DFT results

formula & system & method & remark & mean length of the bonds involved in the stretch [Å] \\
\hline
clean Si(001)-2×1 & band of the Si-Si stretch of Si bonded to two Cl and two Si (mixed with the motion of the slab's own bonds; the lower in wavenumber of 2 such; one mode per cell) at the reacting site after the step SiCl2(g) → SiCl2* (at the two atoms of one dimer (bare Si and bare Si)), 2.4 nm² cell & PBEsol & the product may have lower forms & 2.325 \\
a-SiO$_{2}$ with 4.1 surface OH sites per nm² & band of the Si-O stretch of OH bonded to Hf and Si (mixed with the motion of the slab's own bonds; one mode per cell) at the reacting site before the step O-H* + (O)2HfCl2* → (O)3HfCl* + HCl (earlier: HfCl4 binds at O-H and loses Cl as HCl, then the grafted group loses Cl as HCl to another O-H), 1.5 nm² cell & PBEsol & one small patch, and a learned potential made the glass & 1.689 \\
NH$_{2}$/NH-terminated β-Si$_{3}$N$_{4}$(0001) (6.0 NH$_{2}$ nm⁻², 6.0 NH nm⁻²) & band of the N-H stretch of weakly hydrogen-bonded NH bonded to two Si (one mode per cell) at the reacting site after the step N-MoF5* + N2H4 → N-MoF4(NHNH2)* + HF (earlier: MoF6 binds at N-H and loses F as HF; one surface proton had also moved), 1.5 nm² cell & rev-vdW-DF2 & the product may have lower forms & 1.027 \\